First-principles data

## β-HgS [F-43m], (110) surface, 16.7 Å film
r2SCAN+rVV10 results
remark: doubtful: it includes the strain energy of another functional's geometry
surface energy σ: 0.34 J m⁻²